Computed values

Crystal; Symmetry; Case; Method; Remark; Result
monoclinic SrAu2AgAl2; C2/m; -; vdW-DF2; -; cell volume per atom 23.3 Å^3/atom
tetragonal AlGe2Sb; I-42d; biaxially strained by +1.6% in the (001) plane; MS1; -; "strain energy 4.420 meV atom⁻¹; avg. in-plane stress (+ = tension) 1.664 GPa"
monoclinic Au2Mn; C2/m; -; PBEsol+DMFT; -; "largest lasting magnetic moment of any d shell in the paramagnetic regime 3.899 Bohr magnetons; maximum equal-time d-shell moment 3.986 Bohr magnetons"
trigonal NaCu3Se2; P-3m1; -; DFT-HSE06; -; cell volume per atom 24.0 Å^3/atom
trigonal hafnium tungstate (HfW2O8); P-3m1; -; DFT (LDA); -; formation energy per atom -2.80 eV atom⁻¹
hexagonal VCoSi; P-62m; -; DFT-r2SCAN; -; "D(E) averaged from about 0.2 eV below to about 0.2 eV above EF 0.776 states/eV per atom; spin polarisation in the vicinity of the Fermi level 22.69 %; maximum local spin moment 0.842 Bohr magnetons"
orthorhombic ZrPtPd2; Cmcm; -; DFT (LDA); doubtful: it includes the strain energy of another functional's geometry; formation energy per atom -0.95 eV atom⁻¹
tetragonal Ta2Zr2Ru; I4/mmm; -; DFT-r2SCAN; doubtful: it relaxed to a cell whose proportions differ from the given one's by over 8%; formation energy per atom -0.14 eV atom⁻¹